Computed values

[r2SCAN+rVV10] Ti₂Ru₄SnSi (I4₁/amd, no. 141): density = 9.48 g/cm³, energy above competing phases = 23 meV/atom, cohesive energy = 6.41 eV/atom